formula, system, method, remark, energy of the heaped or upright form less the flat-lying form [eV]
Mo4 cluster on a (101)-oriented α-cristobalite SiO2 substrate with NH2 at an areal density of 4.9 nm⁻², unreacted with the surface, rev-vdW-DF2, "the same calculation in r2SCAN+rVV10 missed its lab check; may include a change of the surface itself; the surface is metastable, as it has a lower form", -0.85
"2-atom Ru cluster on TiN(111), with a full layer of O in the places of the next N, and H on one O in three", unreacted with the surface, r2SCAN+rVV10, this method missed its lab check; rests on an intact structure that is metastable against reacting with the surface; an idealized termination, 0.29